Computed values

- GeO8Si2Zr (I-4m2): RPBE (remark: doubtful: it includes the strain energy of another functional's geometry) formation energy -2.17 eV per atom
- Ga3AsSb2 (I-4m2), +1.2% uniaxial strain along [001]: PBEsol volume 26.7 Å³ per atom
- S2SeSn2Te (P3m1), P3m1 chemical order, 30% hetero-pairs: PBE+D3(BJ) formation energy -0.34 eV per atom
- LuMn4O7Sr (Cc): PBE+U volume 13.7 Å³ per atom
- SnGe2 (P3m1): MACE-MPA-0 (machine-learned potential) elastic constant C44 21.27 GPa
- Ga2InN6Sc3 (C2/m), C2/m chemical order, 40% hetero-pairs: HSE06 calculated band gap 2.83 eV
- NaCl-type BrNa, -1.5% equibiaxial strain in (111): r2SCAN+D3(BJ) calculated band gap 5.09 eV; vs lab value: unstrained BrNa (rock-salt, Fm-3m): band gap = 7.5 eV (approximate)
- ScGe2NbO6 (Amm2), -2% biaxial strain in the (001) plane: PBE longest distance from Nb to its first shell of neighbours 1.988 Å, strain normal to the (001) plane 2.421 %